Calculated properties

| Formula | System | Functional | Remark | ¹⁷O quadrupole coupling constant (C_Q) [MHz] | EFG asymmetry parameter η |
|---|---|---|---|---|---|
| amorphous InGaZnO4 (cooled at 3 K/ps) | O atom (bonded to 2 Ga and 1 Zn; 2.79 Å from the defect) at an O vacancy holding two H (charge 0; as two H on metals; the missing O was bonded to 1 In, 1 Ga and 2 Zn; nearest metals Ga at 1.9 Å, Zn at 2.2 Å, In at 2.4 Å, Zn at 2.5 Å and Ga at 3.5 Å) | DFT-r2SCAN | such values missed their lab check; a learned potential made the glass | 4.68 | 0.38 |